compound	system	functional	remark	result
amorphous Ga-Zn oxide (Ga:Zn = 5:1)	Ga atom (bonded to 4 O at 1.81 to 1.85 Å), defect-free, quenched sample 5	HSE06 on r2SCAN geometries	such values missed their lab check; a learned potential made the glass	quadrupole coupling C_Q of ⁷¹Ga 13.8 MHz
a-InGaO (In:Ga = 1:5)	Ga atom (bonded to 5 O; 3.63 Å from the defect) at interstitial H (charge -1; as a hydroxyl; nearest metals In at 2.5 Å, Ga at 2.6 Å, Ga at 2.6 Å, In at 3.0 Å and Ga at 3.2 Å)	r2SCAN meta-GGA	such values missed their lab check; a learned potential made the glass; metals trap two of the electrons, and in HSE06 such forms are almost never as stable as charge +1	quadrupole coupling C_Q of ⁷¹Ga 25.1 MHz; field-gradient asymmetry η 0.61
Ga₂O₃ in the amorphous state	Ga atom (bonded to 5 O; 3.75 Å from the defect) at an O vacancy (charge +2; the missing O was bonded to 3 Ga; nearest metals Ga at 2.0 Å, Ga at 2.2 Å, Ga at 2.6 Å, Ga at 3.1 Å and Ga at 3.4 Å)	r2SCAN meta-GGA	such values missed their lab check; a learned potential made the glass	quadrupole coupling C_Q of ⁷¹Ga -19.9 MHz; field-gradient asymmetry η 0.70
a-GaZnO (Ga:Zn = 2:1)	Ga atom (bonded to 4 O; 3.26 Å from the defect) at an O vacancy holding one H (charge -1; as H on metal; the missing O was bonded to 2 Ga and 1 Zn; nearest metals Ga at 1.8 Å, Ga at 1.9 Å, Ga at 3.1 Å, Ga at 3.1 Å and Zn at 3.3 Å)	r2SCAN meta-GGA	such values missed their lab check; a learned potential made the glass; metals trap two of the electrons; the sign means little, as η is near 1	quadrupole coupling C_Q of ⁷¹Ga -10.5 MHz; field-gradient asymmetry η 0.99